At the rev-vdW-DF2 level, SiBrCH3 on W(110) (remark: some starts fell apart, so it may be short-lived) shows a shortest bond from adsorbate Br to surface W of 2.71 Å, a longest C-H bond length within the adsorbate of 1.14 Å, a C-Si bond length within the adsorbate of 1.88 Å and a Si-Br bond length within the adsorbate of 2.38 Å.